When an I interstitial defect in Al₃Ni₂ (space group P3̄m1) (energetically most favorable site, I dislodges Al and takes its place, 6 Ni and 6 Al around I, host Al moved off regular sites) is calculated with r2SCAN meta-GGA, the lowest of the three local vibrational mode energies of I (host atoms fixed) is 12 meV, the I vibrational energy ħω (middle of three modes, frozen host lattice) is 21 meV and the vibrational quantum hν of I in a rigid host (stiffest of three modes) is 23 meV.
We ran r2SCAN meta-GGA on I migration by the interstitial mechanism in TiAl3 (space group I4/mmm) (at rest I takes a site of Al and pushes that atom out, at the highest saddle for diffusion in three dimensions, I next to 5 Al and 4 Ti, host Al displaced off the lattice sites) and found that its lowest of the three local vibrational mode energies of I (host atoms fixed) is 18 meV, its I vibrational energy ħω (middle of three modes, frozen host lattice) is 18 meV and its vibrational quantum hν of I in a rigid host (stiffest of three modes) is 23 meV.